compound  space group  case  lab value  functional  remark  calculated VBM–CBM gap [eV]
monoclinic Sr-Ru-Cu-Zn compound Sr$_2$RuCuZn$_6$  C2/m  under biaxial strain of +1% in the (001) plane  -  DFT (PBEsol)  -  0.00
C6H6IP  P21/m  -1.6% uniaxial strain along [010]  -  optB88-vdW  -  2.37
monoclinic YSi$_2$ (yttrium disilicide)  C2/m  -  YSi2 (phase not stated): band gap = 0 eV (metallic, no gap)  HSE06 hybrid DFT  -  0.00
ZnO (zinc(II) oxide)  -  -  band gap = 3.2 eV (300 K)  HSE06 hybrid DFT  -  2.35
rhombohedral yttrium tungsten sulfide (Y$_6$WS$_{12}$)  R-3  under biaxial strain of -1.6% in the (0001) plane  -  HSE06 hybrid DFT  -  1.25
orthorhombic magnesium molybdenum nitride (Mg$_3$MoN$_4$)  Pmn2$_1$  under biaxial strain of +0.75% in the (010) plane  -  HSE06 hybrid DFT  -  4.32
Mg3Cd3S4Se2  P3m1  +3% biaxial strain in the (0001) plane, other dimensions held  -  HSE06 hybrid DFT  -  2.27
tetragonal ordered CdS$_{0.2}$Se$_{0.8}$  I4/m  -  -  DFT (PBEsol)  -  0.00
SrTaBr7  P21/m  -  -  r²SCAN+rVV10  doubtful: the cells may differ in a second way, such as a distortion that only some of them made, so their differences needn't come from the stated change  1.51
K2PdHg2Cl8  C2/m  +1.5% biaxial strain in the (100) plane  -  r2SCAN meta-GGA  -  1.96
cubic Rh-Ag compound Rh$_7$Ag  Fm-3m  -  -  HSEsol  -  0.00
MoNiAg2Al6  Amm2  at 6 GPa  -  HISS  -  0.00